Calculated properties

amorphous-phase InGaZnO4, O atom (bonded to 2 Ga and 1 Zn; 2.67 Å from the defect) at an O vacancy (charge +2; the missing O was bonded to 1 Ga and 2 Zn; nearest metals Zn at 2.3 Å, Zn at 3.0 Å, Ga at 3.4 Å, Zn at 3.5 Å and Ga at 3.6 Å); r2SCAN meta-GGA (remark: not checked against measurements; a learned potential made the glass; includes a lasting rearrangement of the glass; without the cell's charged background, about 0.2 eV higher per unit of positive charge; with the core hole its sign may differ); initial-state O 1s core-level binding energy shift relative to the O average in the defect-free film 0.38 eV; initial-state chemical shift of the O 1s XPS binding energy from the same atom's defect-free value 0.01 eV
non-crystalline SiO2 carrying 4.1 OH per nm² of surface, C atom (in a molecule with no bond to the surface; bonded to 3 H and C) of intact adsorbed SiMe3(OEt), coverage 0.69 per nm²; HSE06 ΔSCF on r2SCAN+rVV10 geometries (remark: not checked against measurements; one small patch, and a learned potential made the glass; the surface is metastable, as it has a lower form); core-level C 1s binding-energy shift (relative to C bonded to 3 H and C in gaseous SiMe3(OEt)) -0.21 eV
interstitial C at the asymmetric 52.2° grain boundary (3 -4 0)/(2 -11 10) (Σ75) in bcc Mo, site ranked 3 of 140 from the most stable by a learned potential, 0.67 solute atoms per nm²; DFT (PBEsol) (remark: not checked against measurements); segregation energy relative to the most stable bulk Mo site (negative = bound) -2.18 eV
polar o-phase of HfO2 (Pca2₁), (101) film at -3% biaxial strain, uniform polarization reversal with oxygen crossing the cation planes, through Pbcm; HSE06 on r2SCAN+rVV10 geometries (remark: not checked against measurements); ferroelectric switching barrier 158.3 meV per formula unit
reaction Ru(C2H5)Cp(CO)2* + H* → Ru(C2H5)(CO)2* + CpH* on Ru(0001) precovered with 7.5 H per nm², 1.59 nm² cell; harmonic transition-state theory on r2SCAN+rVV10//rev-vdW-DF2 (remark: the same calculation in rev-vdW-DF2 missed its lab check on clean surfaces' barriers; a lower path, on which other bonds change too, may exist; DFT didn't follow the whole path; may be too fast, as any rise to the separated fragments isn't counted); log10 of the forward rate constant in s⁻¹ at 200 °C, per site at unit coverages -3.1; log10 of the forward rate constant in s⁻¹ at 300 °C, per site at unit coverages -0.2; log10 of the forward rate constant in s⁻¹ at 400 °C, per site at unit coverages 1.9
CH2F2 on a Si(100)-(2×1) slab whose dimer atoms each carry one Cl, coverage 0.85 per nm², intact; ωB97M-V//r2SCAN+rVV10 (remark: not checked against measurements); E_slab+ads − E_slab − E_ads,free -0.18 eV